We ran DFT-HSE06 on the Bi<sub>4</sub>SeTe<sub>2</sub>(11-20) surface [R-3m, No. 166] (11.0 Å thin film) and found that its vacuum work function is 4.22 eV.

When the Co<sub>2</sub>GeSi(001) surface [P2<sub>1</sub>, No. 4] (13.5 Å thin film) is calculated with AM05, the vacuum work function is 4.31 eV.

We ran revPBE on the (100) surface of AgCuIn4 [I422] (6.8 Å film) and found that its vacuum work function is 3.83 eV.

We ran DFT (LDA) on the β-Sn(100) surface [I4<sub>1</sub>/amd, No. 141] (17.3 Å thin film) and found that its vacuum work function is 4.28 eV. Measurements on it find a work function of 4.4 eV ((100) face).